Ta$_{2}$CoRu$_{5}$ (space group #139) | HISS | density of states within about 0.4 eV of the Fermi level 0.733 states/eV per atom
CdRhNiPb (space group F-43m) | r2SCAN-L | density of states within about 0.2 eV of the Fermi level 0.884 states/eV per atom | mean Fermi velocity 3.889 10⁵ m/s
MgCdZn2O4 (space group I-42m) | DFT (PBEsol) (remark: doubtful) | mean electronic relative permittivity 5.009 | long-wavelength refractive index (mean over directions) 2.238
Ti$_{4}$C$_{5}$ (space group #87) | DFT (PBEsol) | energy of formation -0.1 eV per atom
Zr$_{4}$CuAg (space group #123) | DFT (r2SCAN) | energy of formation -0.1 eV per atom
Cs$_{3}$KAu$_{2}$AsP (space group #6) | MS1 | volume 36 Å³ per atom
ScCoIr$_{2}$B$_{2}$ (space group #66), +2% biaxial strain in the (010) plane | DFT-LDA | computed band gap 0.0 eV
WMoSi (space group #59) | WC | computed band gap 0.0 eV